{"compound": "trigonal hafnium tin sulfide (HfSnS4)", "space_group": "P-3m1", "method": "HSE", "theoretical smallest direct gap [eV]": 2.468}